Computed values

According to DFT-LDA, a substitutional Pb impurity (Pb_Al) (site 1 of 4) in Al (aluminum) (P31m, No. 157) (1 out of 54) (remark: doubtful: it includes the strain energy of another functional's geometry) has a substitution energy of 1.49 eV. At the DFT (r2SCAN) level, a W-on-Zr substitution (W_Zr) (site 1 of 4) in HfZr4MoN6 (P3m1, No. 156) (1 out of 16) shows a substitution energy of 2.88 eV.